formula, space group, system, functional, remark, result
lithium interstitial in amorphous Ga₂O₃, -, "net charge +1, mean of per-cell minimum-energy sites", r²SCAN, a learned potential made the glass, Bader charge of Li 0.90 e; total spin moment M_tot 0 Bohr magnetons
Nb, Im-3m, Li on Nb's site at the top of the slip by 1/2[1-11] on (110), r²SCAN, -, "QTAIM charge of Li in the site adjacent to the fault plane 0.82 e; nearest-neighbour distance of Li at the site closest to the fault plane 2.817 angstrom; net atomic charge of Li from Bader analysis, far from the fault 0.82 e; nearest-neighbor distance of Li far from the fault 2.86 angstrom; defect relaxation volume away from the fault, in the bulk-like region -2.9 Å³"
aluminium arsenide (AlAs), "F4̄3m, #216", "Li interstitial at the (111) intrinsic stacking fault, net charge +1 e", r²SCAN, -, "QTAIM charge of Li at the energetically most favorable site in the fault 0.88 e; shortest interatomic distance from Li at its lowest-energy position in the fault 2.592 angstrom; net atomic charge of Li from Bader analysis, far from the fault 0.86 e; nearest-neighbor distance of Li far from the fault 2.482 angstrom"
TiTaN₂, "I4₁/amd, #141", "Li_Ti center, ordered alloy", r²SCAN, -, Bader charge on Li 0.89 e; μ(Li) 0.0 Bohr magnetons; relaxation volume ΔV_rel -1.4 Å³; d_min(Li-N) 2.07 angstrom
Li single atom on freestanding graphene with a V6 hole (one C6 ring removed) edged by 6 substitutional O atoms, -, in its adsorbed configuration, r2SCAN+rVV10, -, Bader charge of Li 0.95 e; atomic moment of lithium by Hirshfeld analysis 0.00 Bohr magnetons; total spin moment M_tot 0 Bohr magnetons; shortest Li–O interatomic distance 1.99 angstrom
lithium interstitial in amorphous WN, -, "seeded in the largest open-volume sites and relaxed, site-averaged", r²SCAN, a learned potential made the glass, "atoms-in-molecules (AIM) charge on Li in its relaxed site 0.88 e; Bader volume of Li at its equilibrium site 2.9 Å³; atomic magnetic moment of Li at a local energy minimum 0.0 Bohr magnetons; shortest Li–X distance (X = any atom), relaxed geometry 1.97 angstrom"
carborundum (SiC), "F4̄3m, #216", "Li interstitial at the (111) intrinsic stacking fault, net charge +1 e", r2SCAN (VASP), -, "QTAIM charge of Li at the energetically most favorable site in the fault 0.8 e; distance from Li to its nearest C neighbour at the most energetically favourable site in the fault 1.946 angstrom; net atomic charge of Li from Bader analysis, far from the fault 0.8 e; minimum Li–C distance far from the fault plane 1.891 angstrom"
tantalum disilicide (TaSi₂), "P6₂22, #180", Liᵢ center, r²SCAN, -, Bader charge on Li 0.75 e; μ(Li) 0.0 Bohr magnetons; relaxation volume ΔV_rel 9.4 Å³; d_min(Li-Si) 2.07 angstrom; d_min(Li-Ta) 2.62 angstrom
lithium interstitial in amorphous TiN, -, "seeded in the largest open-volume sites and relaxed, site-averaged", r²SCAN, a learned potential made the glass, "atoms-in-molecules (AIM) charge on Li in its relaxed site 0.86 e; Bader volume of Li at its equilibrium site 3.0 Å³; atomic magnetic moment of Li at a local energy minimum 0.0 Bohr magnetons; shortest Li–X distance (X = any atom), relaxed geometry 1.97 angstrom"
"interstitial Li impurity in hydrogenated silicon carbonitride dielectric (amorphous SiCN:H, [H] = 21 at.%)", -, "net charge 0, mean of per-cell minimum-energy sites", r²SCAN, the glass is a bond-switching model; the guest binds to a flaw of the glass in some cells; charge or spin leaves the guest in some cells, Bader charge of Li 0.89 e; total spin moment M_tot 1 Bohr magnetons
lithium interstitial in amorphous TiO₂, -, "charge state q = +1, arithmetic mean over cells", r²SCAN, a learned potential made the glass, QTAIM charge of Li at the start of migration 0.92 e; M_tot at the migration IS 0 Bohr magnetons; first-neighbor distance of Li at the starting point of the migration path 2.00 angstrom; strain energy of the glass in the initial state of migration 0.43 eV
titanium(III) nitride (TiN), "Fm3̄m, #225", Li_Ti center, r²SCAN, -, Bader charge on Li 0.88 e; μ(Li) 0.0 Bohr magnetons; relaxation volume ΔV_rel -2.1 Å³; d_min(Li-N) 2.15 angstrom
lithium interstitial in amorphous Ta₄N₅, -, "seeded in the largest open-volume sites and relaxed, site-averaged", r²SCAN, a learned potential made the glass, "atoms-in-molecules (AIM) charge on Li in its relaxed site 0.87 e; Bader volume of Li at its equilibrium site 3.1 Å³; atomic magnetic moment of Li at a local energy minimum 0.0 Bohr magnetons; shortest Li–X distance (X = any atom), relaxed geometry 2.00 angstrom"
elemental silicon (Si), "Fd3̄m, #227", "Li interstitial at the (111) intrinsic stacking fault, net charge +1 e", r2SCAN (VASP), -, "QTAIM charge of Li at the energetically most favorable site in the fault 0.9 e; distance from Li to its nearest Si neighbour at the most energetically favourable site in the fault 2.576 angstrom; net atomic charge of Li from Bader analysis, far from the fault 0.8 e; minimum Li–Si distance far from the fault plane 2.432 angstrom"
nickel monosilicide (NiSi), "Pnma, #62", "Li hopping between interstitial positions, b is the shortest and c the longest lattice vector", r²SCAN, -, QTAIM (Bader) net atomic charge of Li at the saddle point 0.81 e; Li magnetic moment at the saddle point 0.0 Bohr magnetons; V_rel (saddle point) 13.6 Å³; closest Li-Ni contact in the saddle-point configuration 2.14 angstrom; closest Li-Si contact in the saddle-point configuration 2.20 angstrom
moly disilicide (MoSi₂), "I4/mmm, #139", Li_Mo center, r²SCAN, -, Bader charge on Li 0.84 e; μ(Li) 0.0 Bohr magnetons; relaxation volume ΔV_rel 1.2 Å³; d_min(Li-Si) 2.62 angstrom; d_min(Li-Mo) 3.19 angstrom